Computed values

DFT-r2SCAN gives TaNi3Zn2 (P4/mmm) an interband ε2 (0.5 eV) of 71, an interband ε2 (0.75 eV) of 52, an interband ε2 (1 eV) of 34, an interband ε2 (1.25 eV) of 27, an interband ε2 (1.5 eV) of 24 and an interband ε2 (2 eV) of 17.
DFT-r2SCAN gives Sr2NiZn7 (P-4m2) a wavelength (dip in reflectance) of 500 nm and a reflectance (dip in reflectance) of 62 %.
DFT-r2SCAN predicts that Mg2InN (P63/mmc) (remark: metallic, and in good metals electrons carry most of the heat) has an electronic thermal conductivity by Wiedemann Franz at 300 K of 18 W/(m K), a bulk over shear modulus of 2.90, a longitudinal sound speed of 4.71 km/s, a transverse sound speed of 2.29 km/s, a mean sound speed of 2.57 km/s, a Debye temperature of 298 K and a minimum lattice thermal conductivity of 0.78 W/(m K).
DFT-r2SCAN predicts that YAuIn (P-62m) has an interband ε2 (3 eV) of 18 and an interband ε2 (5 eV) of 5.8.
DFT-r2SCAN gives Ti3CrRh2 (P4/mmm) an electrons per atom (filled shells, Ti 3d) of 2.8, a band centre from the Fermi level (filled shells, Ti 3d) of -2.35 eV, an electrons per atom (filled shells, Cr 3d) of 5.3, a band centre from the Fermi level (filled shells, Cr 3d) of -1.58 eV, an electrons per atom (filled shells, Rh 4d) of 8.3 and a band centre from the Fermi level (filled shells, Rh 4d) of -3.62 eV.
DFT-r2SCAN gives Mg14AgSn (P4/mmm) (remark: metallic, and in good metals electrons carry most of the heat) a bulk over shear modulus of 2.23, a longitudinal sound speed of 5.08 km/s, a transverse sound speed of 2.69 km/s, a mean sound speed of 3.01 km/s, a Debye temperature of 320 K and a minimum lattice thermal conductivity of 0.74 W/(m K).
DFT-r2SCAN gives LaYNi4In2 (Pmm2) an absorption of a small sphere in water (400 to 700 nm) of 17 μm²/μm³ and an absorption of a small sphere in water (700 to 1350 nm) of 5.2 μm²/μm³.
DFT-r2SCAN predicts that MnFe3B4 (Pmm2) has a site moments (Mn) of 2.41 μB.
DFT-r2SCAN gives the 193Ir Mössbauer resonance in NiIr (R-3m) an isomer shift against Ir metal (Ir) of 0.46 mm/s.
DFT-r2SCAN gives Hf2Cu3Ag (P4mm) a magnetisation of 0.078 T and a spin polarisation at Fermi level of -11 %.
DFT-r2SCAN predicts that CuSnSbS4 (Imma) has a states at the Fermi level per eV per atom of its element (Cu 3d) of 0.16, a states at the Fermi level per eV per atom of its element (Sn 5s) of 0.11, a states at the Fermi level per eV per atom of its element (Sn 5p) of 0.009, a states at the Fermi level per eV per atom of its element (Sb 5s) of 0.19, a states at the Fermi level per eV per atom of its element (Sb 5p) of 0.011 and a states at the Fermi level per eV per atom of its element (S 3p) of 0.21.
DFT-HSE06 predicts that Co3V(PO4)4 (Pm) has a calculated least direct gap of 1.63 eV.